Calculated properties

Ti2IrGa3 (space group R-3m); PBEsol+DMFT; maximum PM-phase persistent d-shell moment: 0.236 Bohr magnetons; instantaneous d-shell moment (maximum over sites): 1.640 Bohr magnetons; quasiparticle mass enhancement: 1.202
orthorhombic NiGe (space group Pnma), +3.6% shear strain between [100] and [001]; PBEsol+DMFT; maximum PM-phase persistent d-shell moment: 0.037 Bohr magnetons; instantaneous d-shell moment (maximum over sites): 0.986 Bohr magnetons; quasiparticle mass enhancement: 1.157
AuFeSb4 (space group P2/m, no. 10); PBEsol+DMFT; maximum PM-phase persistent d-shell moment: 0.457 Bohr magnetons; instantaneous d-shell moment (maximum over sites): 1.692 Bohr magnetons; quasiparticle mass enhancement: 1.388
CoMnGe (space group P63/mmc, no. 194); PBEsol+DMFT; maximum PM-phase persistent d-shell moment: 2.748 Bohr magnetons; instantaneous d-shell moment (maximum over sites): 3.092 Bohr magnetons
Ti2VTe4 (space group P-1), +2.4% biaxial strain in the (001) plane; PBEsol+DMFT; maximum PM-phase persistent d-shell moment: 2.523 Bohr magnetons; instantaneous d-shell moment (maximum over sites): 2.858 Bohr magnetons
Co5Ti (space group F-43m, no. 216), (001) biaxial strain, ε_∥ = +2.25%, ε_⊥ = 0; PBEsol+DMFT; maximum PM-phase persistent d-shell moment: 1.407 Bohr magnetons; instantaneous d-shell moment (maximum over sites): 1.793 Bohr magnetons; quasiparticle mass enhancement: 2.654
CoBaLiH6 (space group F-43m, no. 216); PBEsol+DMFT; maximum PM-phase persistent d-shell moment: 0.000 Bohr magnetons; instantaneous d-shell moment (maximum over sites): 1.190 Bohr magnetons
1T-PdTe2; PBEsol+DMFT; maximum PM-phase persistent d-shell moment: 0.032 Bohr magnetons; instantaneous d-shell moment (maximum over sites): 0.818 Bohr magnetons; quasiparticle mass enhancement: 1.018
Cr2VScO6 (space group R3, no. 146); PBEsol+DMFT (remark: not the ground state); maximum PM-phase persistent d-shell moment: 2.898 Bohr magnetons; instantaneous d-shell moment (maximum over sites): 3.041 Bohr magnetons
FePdP (space group P4/nmm); PBEsol+DMFT; maximum PM-phase persistent d-shell moment: 0.579 Bohr magnetons; instantaneous d-shell moment (maximum over sites): 1.758 Bohr magnetons; quasiparticle mass enhancement: 1.589
CoV (space group Pm-3m, no. 221), under uniaxial strain of +3% in the [111] direction, other dimensions fixed; PBEsol+DMFT; maximum PM-phase persistent d-shell moment: 0.793 Bohr magnetons; instantaneous d-shell moment (maximum over sites): 1.981 Bohr magnetons; quasiparticle mass enhancement: 2.165
Co7W (space group Fm-3m, no. 225), under biaxial strain of +2% in the (001) plane; PBEsol+DMFT; maximum PM-phase persistent d-shell moment: 0.909 Bohr magnetons; instantaneous d-shell moment (maximum over sites): 1.677 Bohr magnetons; quasiparticle mass enhancement: 1.880